DFT results

| Crystal | Functional | Remark | Result |
|---|---|---|---|
| gaseous ZrI2 | PBE0-D3(BJ) | a ground state's spin is unsure | Zr-I distance (centre to ligand) 2.711 Å; intrinsic atomic orbital charge on the central Zr 0.70 e; Bader charge on the central Zr 1.24 e |
| gas-phase ligand exchange between ZrF₄ and AlI₃ to form ZrF₃I and AlFI₂ | ωB97X-D3(BJ) | - | Zr-I distance (new bond in the first product) 2.68 Å; Zr-I Mayer bond order (new bond in the first product) 1.08; Hirshfeld charge on the Zr in the first product 0.88 e; Al-F distance (new bond in the second product) 1.64 Å; Al-F Mayer bond order (new bond in the second product) 1.14; Hirshfeld charge on the Al in the second product 0.50 e |